Computed values

DFT (PBEsol) predicts that W2VB4 in Immm has a wavenumber of the lowest-lying optical phonon at the Brillouin zone centre (negative if imaginary) of 148.0 cm-1.

SG4 gives barium thioaluminate in I422 a wavenumber of the lowest-lying optical phonon at the Brillouin zone centre (negative if imaginary) of 44.91 cm-1, an ε∞ (isotropic average) of 4.661, a mean long-wavelength refractive index of 2.159 and a signed birefringence (nε − nω) of 0.087.

SevenNet-l3i5 (machine-learned potential) gives Zr4N2AsSb in P-6m2 (remark: doubtful: it relaxed to a cell whose proportions differ from the given one's by over 8%) a wavenumber of the lowest-lying optical phonon at the Brillouin zone centre (negative if imaginary) of 60.22 cm-1.

DFT (r2SCAN) gives ordered Ga0.5In0.5As0.5Sb0.5 in P3m1 a wavenumber of the lowest-lying optical phonon at the Brillouin zone centre (negative if imaginary) of 27.44 cm-1.